Ti4CN3 (space group Cmmm, orthorhombic)
functional: TPSS
remark: doubtful: it includes the strain energy of another functional's geometry
E_form: -1.64 eV/atom